| Formula | Symmetry | Case | Functional | Remark | Speed of sound (shear waves, polycrystal) [km/s] | Debye temperature from elastic constants [K] |
|---|---|---|---|---|---|---|
| Ta2Mg2O7 | C2/m, No. 12 | - | DFT-PBEsol | - | 2.257 | 318.0 |
| IrZrAs | P-43m, No. 215 | - | PET-OMat-S (machine-learned potential) | - | 2.272 | 277.8 |
| CuCoRuTi3 | I4/mmm, No. 139 | I4/mmm order with 100% unlike pairs | MACE-MPA-0 (machine-learned potential) | - | 2.511 | 347.4 |
| Pb2SrBaTe4 | P2/m, No. 10 | - | SOGGA | - | 1.771 | 178.1 |
| Al2In4P3As3 | P3m1, No. 156 | - | DFT-PBEsol | - | 2.658 | 302.2 |
| ordered Si0.5Ge0.5 | I-4, No. 82 | - | DFT-PBEsol | - | 3.784 | 448.8 |
| Al3AgEu | I4mm, No. 107 | - | DFT-PBEsol | - | 2.602 | 316.2 |
| ZrPtNi3Pd | Cm | Cm order with 42% unlike pairs | PET-OMat-S (machine-learned potential) | - | 2.652 | 367.6 |
| SnGaIr2Fe4 | P-4m2, No. 115 | - | DFT (r2SCAN) | - | 2.011 | 282.0 |
| PtPdV | Fddd, No. 70 | - | PET-OMat-S (machine-learned potential) | - | 2.582 | 352.1 |
| ordered Mg0.5Cd0.5B2 | Fmmm, No. 69 | - | PET-MAD-S 1.6 (machine-learned potential) | - | 4.170 | 635.8 |
| RuGe | Pnma, No. 62 | - | DFT-PBEsol | - | 2.892 | 395.7 |
| Ba4SbTe2I | Cmme, No. 67 | - | PET-OMat-S (machine-learned potential) | - | 1.696 | 157.7 |
| SnAg2Ca3 | P4/mmm, No. 123 | - | DFT-PBEsol | doubtful | 2.182 | 246.9 |
| Zn3CdSe3Te | Imm2, No. 44 | - | Stillinger-Weber (force field) | - | 2.354 | 266.3 |
| Pt2Co7Y3 | R-3m, No. 166 | - | DFT-PBEsol | - | 2.196 | 299.7 |